DFT results

| formula | symmetry | system | functional | remark | result |
|---|---|---|---|---|---|
| MnO | R-3m | N substituting for O, 1 in 14 | DFT-PBEsol | doubtful | total spin moment per cell 0.004 μB; largest on-site spin moment 3.855 μB |
| Ga$_{2}$SeS | P3m1 | bromine-for-selenium substitution (Br$_\text{Se}$) (site 2 of 2), on 1 of 8 sublattice sites | PBEsol+D3(BJ) | doubtful: the moment doesn't fit the electron count, so bands are partly filled on this k-mesh | total spin moment per cell 0.556 μB; largest on-site spin moment 0.091 μB |
| cobalt chloride (CoCl$_{2}$) | - | lithium-for-cobalt substitution (Li$_\text{Co}$) in a sheet, x_Li = 8.33% | PBE+rVV10L+U | - | total spin moment per cell 32 μB; largest on-site spin moment 2.621 μB |
| scheelite hafnium germanate | - | neutral germanium vacancy (V$_\text{Ge}$), 24 atoms/cell | DFT-PBEsol | - | total spin moment per cell 4 μB |